dimerized Si(100)-(2×1) with one terminal Si-Cl bond per dimer atom, etch step (*O)2(*SiCl)SiCl + Cl2(g) → (*O)2SiCl2 + *SiCl2 (Cl2 breaking the Si-Si dimer bond; O inserted in two of its back bonds), 1.18 nm² cell by transition-state theory on HSE06-D3(BJ)//r²SCAN+rVV10 (remark: r2SCAN+rVV10 missed its lab check on barriers; a lower path may exist) → log10 of the rate of passage through the TS in s⁻¹ per free site from the gas-phase reactant at 1 Torr and 25 °C -11.6, log10 of the rate of passage through the TS in s⁻¹ per free site from the gas-phase reactant at 1 Torr and 250 °C -5.6, log10 of the rate of passage through the TS in s⁻¹ per free site from the gas-phase reactant at 1 Torr and 600 °C -2.2, log10 k (k in s⁻¹, reaction from the adsorbed state, 25 °C) -4.8, log10 k (k in s⁻¹, reaction from the adsorbed state, 250 °C) 2.1
low-cristobalite SiO₂(101) with 4.9 OCH₃ per square nanometre, etch step (*O)3Si(OCH3) + HF(g) → (*O)2SiF(OCH3) + *OH (HF breaking the Si-O back bond), 1.63 nm² cell by transition-state theory on HSE06-D3(BJ)//r²SCAN+rVV10 with a ωB97M-V cluster correction (remark: r2SCAN+rVV10 missed its lab check on barriers) → log10 of the rate of passage through the TS in s⁻¹ per free site from the gas-phase reactant at 1 Torr and 25 °C -14.6, log10 of the rate of passage through the TS in s⁻¹ per free site from the gas-phase reactant at 1 Torr and 250 °C -7.4, log10 of the rate of passage through the TS in s⁻¹ per free site from the gas-phase reactant at 1 Torr and 600 °C -3.5, log10 k (k in s⁻¹, reaction from the adsorbed state, 25 °C) -11.1, log10 k (k in s⁻¹, reaction from the adsorbed state, 250 °C) -1.3, log10 k (k in s⁻¹, reaction from the adsorbed state, 600 °C) 4.0
diamond (111) face with all other surface sites capped by H atoms, reaction H(g) + F* → HF(g) (abstraction by a radical) at a surface C atom, a neighbouring C bears H, 0.88 nm² cell by transition-state theory on ωB97M-V//r²SCAN+rVV10 (remark: r2SCAN+rVV10 missed its lab check on barriers) → log rate (base 10, s⁻¹ per free site) with the gas at 1 Torr as the initial state, at 700 °C 0.4, log rate (base 10, s⁻¹ per free site) with the gas at 1 Torr as the initial state, at 900 °C 1.4, log rate (base 10, s⁻¹ per free site) with the gas at 1 Torr as the initial state, at 1100 °C 2.1
non-crystalline AlOF, ligand transfer F* + GeCl4 → Cl* + GeFCl3, which hands Cl to a top Al atom (originally bonded to 4 F and 2 O), 1.39 nm² cell by transition-state theory on rev-vdW-DF2//r²SCAN+rVV10 (remark: r2SCAN+rVV10 missed its lab check on barriers; one site of one small amorphous model; the starting site has a lower form) → lg(r/s⁻¹) per free surface site at 150 °C, starting from the gas at a pressure of 1 Torr -6.4, lg(r/s⁻¹) per free surface site at 250 °C, starting from the gas at a pressure of 1 Torr -5.0, lg(r/s⁻¹) per free surface site at 350 °C, starting from the gas at a pressure of 1 Torr -4.1, log10 of the surface reaction rate constant in s⁻¹ at 150 °C, from the adsorbed state 0.5, log10 of the surface reaction rate constant in s⁻¹ at 250 °C, from the adsorbed state 2.7, log10 of the surface reaction rate constant in s⁻¹ at 350 °C, from the adsorbed state 4.1
Ge(001)-(2×1):H surface, apart from the reacting sites, reaction GeH3SiH3(g) → GeH3* + SiH3* (dissociative adsorption) at the two atoms of one dimer (bare Ge and bare Ge), 2.56 nm² cell by transition-state theory on r²SCAN+rVV10 (remark: this method missed its lab check on barriers) → log rate (base 10, s⁻¹ per free site) with the gas at 1 Torr as the initial state, at 300 °C 0.7, log rate (base 10, s⁻¹ per free site) with the gas at 1 Torr as the initial state, at 400 °C 0.8, log rate (base 10, s⁻¹ per free site) with the gas at 1 Torr as the initial state, at 500 °C 0.9, log10 of the surface reaction rate constant in s⁻¹, starting from the adsorbed state, at 300 °C 7.6, log10 of the surface reaction rate constant in s⁻¹, starting from the adsorbed state, at 400 °C 8.3, log10 of the surface reaction rate constant in s⁻¹, starting from the adsorbed state, at 500 °C 8.8
clean silver (111) surface, reaction NH3 → NH2* + H* (dissociative adsorption), 1.15 nm² cell by transition-state theory on RPBE//r²SCAN+rVV10 (remark: r2SCAN+rVV10 missed its lab check on barriers) → log rate (base 10, s⁻¹ per free site) with the gas at 1 Torr as the initial state, at 100 °C -25.7, log rate (base 10, s⁻¹ per free site) with the gas at 1 Torr as the initial state, at 200 °C -19.7, log rate (base 10, s⁻¹ per free site) with the gas at 1 Torr as the initial state, at 300 °C -15.7, log rate (base 10, s⁻¹ per free site) with the gas at 1 Torr as the initial state, at 400 °C -12.9
OH-saturated 4H-SiC(0001) surface, one OH per top Si, reaction O-H* + InMe3 → O-InMe2* + CH4 (first ligand exchange), 0.98 nm² cell by transition-state theory on HSE06-D3(BJ)//r²SCAN+rVV10 (remark: r2SCAN+rVV10 missed its lab check on barriers; on the hexagonally stacked one of this polytype's two terraces) → lg(r/s⁻¹) per vacant site for reaction from the gas phase at 100 °C and 1 Torr 1.0, lg(r/s⁻¹) per vacant site for reaction from the gas phase at 200 °C and 1 Torr 0.7, lg(r/s⁻¹) per vacant site for reaction from the gas phase at 300 °C and 1 Torr 0.5, lg(r/s⁻¹) per vacant site for reaction from the gas phase at 400 °C and 1 Torr 0.4, base-10 logarithm of the forward reaction rate constant (s⁻¹) from the adsorbed complex at 100 °C 5.3, base-10 logarithm of the forward reaction rate constant (s⁻¹) from the adsorbed complex at 200 °C 6.8
α-AlF3(01-12) with one added AlF3 unit, ligand transfer F* + HI → I* + HF, which hands I to the added Al atom (originally bonded to 5 F), 1.92 nm² cell by transition-state theory on rev-vdW-DF2//r²SCAN+rVV10 (remark: r2SCAN+rVV10 missed its lab check on barriers; the barrier may be largely the molecule's release from another site) → lg(r/s⁻¹) per free surface site at 150 °C, starting from the gas at a pressure of 1 Torr -6.8, lg(r/s⁻¹) per free surface site at 250 °C, starting from the gas at a pressure of 1 Torr -5.1, lg(r/s⁻¹) per free surface site at 350 °C, starting from the gas at a pressure of 1 Torr -3.9, log10 of the surface reaction rate constant in s⁻¹ at 150 °C, from the adsorbed state -4.2, log10 of the surface reaction rate constant in s⁻¹ at 250 °C, from the adsorbed state -1.0, log10 of the surface reaction rate constant in s⁻¹ at 350 °C, from the adsorbed state 1.1
a-Si₃N₄ with 4.3 NH₂/nm² and 4.3 NH/nm², etch step (*N)2(*NH)Si(OH) + H2O(g) → (*N)(*NH)Si(OH)2 + *NH (H2O breaking the Si-N back bond (to *N), with a neighbouring group of the surface as the proton's relay), at the Si that starts bonded to O at 1.64, N at 1.71, N at 1.79 and N at 1.86 Å, whose 1.86 Å bond breaks, 1.16 nm² cell by transition-state theory on rev-vdW-DF2//r²SCAN+rVV10 (remark: r2SCAN+rVV10 missed its lab check on barriers; a higher saddle may lie on the way; a lower path may exist; its edge-sharing tetrahedra may be unusually reactive; one patch of a glass that a learned potential made; one site of one small amorphous model; the surface is metastable, as it has a lower form) → log10 of the rate of passage through the TS in s⁻¹ per free site from the gas-phase reactant at 1 Torr and 25 °C -14.2, log10 of the rate of passage through the TS in s⁻¹ per free site from the gas-phase reactant at 1 Torr and 250 °C -7.6, log10 of the rate of passage through the TS in s⁻¹ per free site from the gas-phase reactant at 1 Torr and 600 °C -4.0, log10 k (k in s⁻¹, reaction from the adsorbed state, 25 °C) -14.0, log10 k (k in s⁻¹, reaction from the adsorbed state, 250 °C) -3.1, log10 k (k in s⁻¹, reaction from the adsorbed state, 600 °C) 2.7
hydroxylated wurtzite ZnO(0001) with 5.6 bridging OH/nm², reaction O-Sn(OMe)3* + H2O → O-Sn(OH)(OMe)2* + MeOH (co-reactant's ligand exchange; following O-H* + Sn(OMe)4 → O-Sn(OMe)3* + MeOH; the grafted Sn is bonded to one O and one OH of the surface), 1.08 nm² cell by transition-state theory on RPBE//r²SCAN+rVV10 (remark: r2SCAN+rVV10 missed its lab check on barriers; a higher saddle may lie on the way; the barrier may be largely the molecule's release from another site; the polar slab has an unscreened field) → log rate (base 10, s⁻¹ per free site) with the gas at 1 Torr as the initial state, at 200 °C 1.7, log rate (base 10, s⁻¹ per free site) with the gas at 1 Torr as the initial state, at 300 °C 1.7, log rate (base 10, s⁻¹ per free site) with the gas at 1 Torr as the initial state, at 400 °C 1.8, log10 of the surface reaction rate constant in s⁻¹, starting from the adsorbed state, at 100 °C 7.8, log10 of the surface reaction rate constant in s⁻¹, starting from the adsorbed state, at 200 °C 9.1, log10 of the surface reaction rate constant in s⁻¹, starting from the adsorbed state, at 300 °C 10.0
hydroxylated m-ZrO₂(001) slab carrying 7.5 bridging OH groups per square nanometre, reaction O-TiCl3* + H2O → O-TiCl2(OH)* + HCl (co-reactant's ligand exchange; following O-H* + TiCl4 → O-TiCl3* + HCl; the grafted Ti is bonded to two O and one OH of the surface), 1.07 nm² cell by transition-state theory on rev-vdW-DF2//r²SCAN+rVV10 (remark: r2SCAN+rVV10 missed its lab check on barriers; a lower path may exist; the barrier may be largely the molecule's release from another site) → lg(r/s⁻¹) per vacant site for reaction from the gas phase at 200 °C and 1 Torr -4.2, lg(r/s⁻¹) per vacant site for reaction from the gas phase at 300 °C and 1 Torr -3.3, lg(r/s⁻¹) per vacant site for reaction from the gas phase at 400 °C and 1 Torr -2.7, base-10 logarithm of the forward reaction rate constant (s⁻¹) from the adsorbed complex at 100 °C -8.5, base-10 logarithm of the forward reaction rate constant (s⁻¹) from the adsorbed complex at 200 °C -4.1, base-10 logarithm of the forward reaction rate constant (s⁻¹) from the adsorbed complex at 300 °C -1.2
Si0.5Ge0.5(100)-(2×1), with one H on each dimer atom, etch step H2O2(g) → H2O (near the surface, with no covalent bond to it) + O (on the site's own Ge and its neighbour Si), with the surface's Ge-Si (the named bond) parted (the first reaction of H2O2 near the Ge-Si dimer bond of (*Si)2(*SiH)GeH), near the site: one Si atom starts bonded to H at 1.49, Ge at 2.38, Ge at 2.39, Ge at 2.44 Å, 1.22 nm² cell by transition-state theory on HSE06-D3(BJ)//r²SCAN+rVV10 (remark: r2SCAN+rVV10 missed its lab check on barriers; another bond may react more easily; one random arrangement of the alloy) → lg(r/s⁻¹) per free surface site at 25 °C, starting from the gas at a pressure of 1 Torr -12.1, lg(r/s⁻¹) per free surface site at 250 °C, starting from the gas at a pressure of 1 Torr -5.9, lg(r/s⁻¹) per free surface site at 600 °C, starting from the gas at a pressure of 1 Torr -2.3, log10 of the surface reaction rate constant in s⁻¹ at 25 °C, from the adsorbed state -5.4, log10 of the surface reaction rate constant in s⁻¹ at 250 °C, from the adsorbed state 2.0
clean copper (100) surface, reaction NH3 → NH2* + H* (dissociative adsorption), 1.01 nm² cell by transition-state theory on r²SCAN+rVV10 (remark: this method missed its lab check on barriers) → log rate (base 10, s⁻¹ per free site) with the gas at 1 Torr as the initial state, at 200 °C -2.0, log rate (base 10, s⁻¹ per free site) with the gas at 1 Torr as the initial state, at 300 °C -1.2, log rate (base 10, s⁻¹ per free site) with the gas at 1 Torr as the initial state, at 400 °C -0.6, log10 of the surface reaction rate constant in s⁻¹, starting from the adsorbed state, at 100 °C -4.2, log10 of the surface reaction rate constant in s⁻¹, starting from the adsorbed state, at 200 °C -0.8, log10 of the surface reaction rate constant in s⁻¹, starting from the adsorbed state, at 300 °C 1.4
(110) face of GaAs with no preadsorbed species, etch step SOCl2(g) → Cl (on 1 Ga) + SOCl (on 1 As) (SOCl2 breaking its S-Cl bond), 1.35 nm² cell by transition-state theory on RPBE//r²SCAN+rVV10 (remark: not checked against measurements; a lower path may exist) → log10 of the rate of passage through the TS in s⁻¹ per free site from the gas-phase reactant at 1 Torr and 600 °C -1.2
hydroxylated m-HfO₂(-111) (2.3 terminal OH nm⁻², 2.3 bridging OH nm⁻²), reaction O-AlMe(OiPr)* + H2O → O-Al(OH)(OiPr)* + CH4 (co-reactant's ligand exchange; following O-H* + AlMe2(OiPr) → O-AlMe(OiPr)* + CH4; the grafted Al is bonded to one O and one OH of the surface), 1.31 nm² cell by transition-state theory on RPBE//r²SCAN+rVV10 (remark: r2SCAN+rVV10 missed its lab check on barriers; a higher saddle may lie on the way; the barrier may be largely the molecule's release from another site) → log rate (base 10, s⁻¹ per free site) with the gas at 1 Torr as the initial state, at 300 °C -8.9, log rate (base 10, s⁻¹ per free site) with the gas at 1 Torr as the initial state, at 400 °C -7.3, log10 of the surface reaction rate constant in s⁻¹, starting from the adsorbed state, at 100 °C -11.3, log10 of the surface reaction rate constant in s⁻¹, starting from the adsorbed state, at 200 °C -6.3, log10 of the surface reaction rate constant in s⁻¹, starting from the adsorbed state, at 300 °C -3.0, log10 of the surface reaction rate constant in s⁻¹, starting from the adsorbed state, at 400 °C -0.7
hydroxylated (110) face of rutile SnO₂ with 4.7 terminal OH and 4.7 bridging OH per nm², reaction O-H* + TiCl4 → O-TiCl3* + HCl (first ligand exchange), 1.29 nm² cell by transition-state theory on RPBE//r²SCAN+rVV10 (remark: r2SCAN+rVV10 missed its lab check on barriers; sensitive to the slab's thickness; the saddle may be that of another motion) → log rate (base 10, s⁻¹ per free site) with the gas at 1 Torr as the initial state, at 100 °C -8.4, log rate (base 10, s⁻¹ per free site) with the gas at 1 Torr as the initial state, at 200 °C -6.1, log rate (base 10, s⁻¹ per free site) with the gas at 1 Torr as the initial state, at 300 °C -4.6, log rate (base 10, s⁻¹ per free site) with the gas at 1 Torr as the initial state, at 400 °C -3.5